DFT results

1. Zn2Ga10Sn in No. 69: r²SCAN formation energy 0.2 eV/atom
2. Ba3IrIn in No. 14: r²SCAN formation energy -0.3 eV/atom
3. MgHfCuAu in No. 216: r²SCAN formation energy -0.4 eV/atom
4. YPdSb2 in No. 129: r²SCAN formation energy -0.9 eV/atom
5. alpha-Na2S2 in No. 189: r²SCAN formation energy -1.0 eV/atom [experimental value: formation enthalpy = -201.3 kJ/mol for NaS (298 K)]
6. Sc6CrO12 in No. 148: r²SCAN formation energy -3.3 eV/atom
7. CaLaIrO6 in No. 163: r²SCAN formation energy -2.1 eV/atom
8. Ca2Rh5GaGe2 in No. 127: r²SCAN formation energy -0.7 eV/atom
9. Sc6IrSb2 in No. 189: r²SCAN formation energy -0.9 eV/atom
10. PbGaPuO5 in No. 15: r2SCAN+U formation energy -2.3 eV/atom
11. Mo2RuAl in No. 71: r²SCAN formation energy -0.3 eV/atom
12. CaTi2Al20 in No. 227: r²SCAN formation energy -0.2 eV/atom
13. Cs2CaCe2S6 in C2/m: r2SCAN+rVV10 formation energy -2.0 eV/atom
14. NaGe in C2/c: r²SCAN formation energy -0.2 eV/atom
15. Na3GdAt6 in No. 5: r2SCAN+rVV10 formation energy -1.3 eV/atom
16. InAlF4 in No. 15: r²SCAN formation energy -3.2 eV/atom
17. BaAu2SnS4 in No. 23: r2SCAN+rVV10 formation energy -0.9 eV/atom
18. Ti10Sn7 in P-31m: r²SCAN formation energy -0.4 eV/atom
19. TlAg2PtBr8 in No. 2: r2SCAN+rVV10 formation energy -0.4 eV/atom
20. MnPd12Pt3 in No. 123: r²SCAN formation energy -0.1 eV/atom
21. Pd8Al2Ge in No. 12: r²SCAN formation energy -0.6 eV/atom
22. Ce3PtIn11 in No. 123: r²SCAN formation energy -0.6 eV/atom
23. Y6SbP3S2 in No. 12: r²SCAN formation energy -1.9 eV/atom
24. Rb3PaS8 in I-42m: r2SCAN+rVV10 formation energy -1.2 eV/atom